SevenNet-l3i5 (machine-learned potential) gives PtNiGeSi (space group Pmn21) a mean atomic volume of 14.5 Å3/atom.
GGA-PBE gives Ni4AuCuSn2 (space group R-3m) a lowest zone-centre optic mode frequency (negative when imaginary) of 70.52 1/cm.